DFT results

Q: What does r2SCAN+U give for K2TlPuBr6 (space group #14)?
A: The net magnetization is 0.50 μB/atom.

Task: estimate the DFT (r2SCAN) result for CrOSe (space group C2/m).
Answer: net magnetization 0.00 μB/atom

Q: What does DFT (r2SCAN) give for Zr2CoCu (space group #11)?
A: The net magnetization is 0.00 μB/atom.

Task: estimate the DFT (r2SCAN) result for HfMn (space group Pm-3m).
Answer: net magnetization 1.19 μB/atom

Task: estimate the r2SCAN+rVV10 result for Rb2RuCl4F2 (space group #12).
Answer: net magnetization 0.00 μB/atom

Task: estimate the DFT (r2SCAN) result for GdFe4P12 (space group #204).
Answer: net magnetization 0.37 μB/atom

Q: What does r2SCAN+U give for Zn2MnSiO6 (space group #4)?
A: The net magnetization is 0.30 μB/atom.

Q: What does r2SCAN+U give for Li4CoIrO6 (space group #5)?
A: The net magnetization is 0.00 μB/atom.

Task: estimate the r2SCAN+U+rVV10 result for K2CoBr4 (space group #11).
Answer: net magnetization 0.00 μB/atom

Task: estimate the DFT (r2SCAN) result for LaY2Fe (space group Pnma).
Answer: net magnetization 0.00 μB/atom

Q: What does DFT (r2SCAN) give for YNi2Ga2 (space group I4/mmm)?
A: The net magnetization is 0.00 μB/atom.

Q: What does DFT (r2SCAN) give for Sc6InSi2 (space group #71)?
A: The net magnetization is 0.24 μB/atom.

Task: estimate the DFT (r2SCAN) result for SrRuO3 (space group #167).
Answer: net magnetization 0.40 μB/atom
In the lab, SrRuO3 (GdFeO3-type orthorhombic perovskite, Pnma) shows a saturation moment per atom of 0.32 μB (approximate).

Task: estimate the DFT (r2SCAN) result for MnFeAlSi (space group #119).
Answer: net magnetization 0.00 μB/atom

Q: What does r2SCAN+rVV10 give for MnIrTe4 (space group #10)?
A: The net magnetization is 0.00 μB/atom.

Task: estimate the DFT (r2SCAN) result for Ca5Al2Bi (space group I4/mcm).
Answer: net magnetization 0.23 μB/atom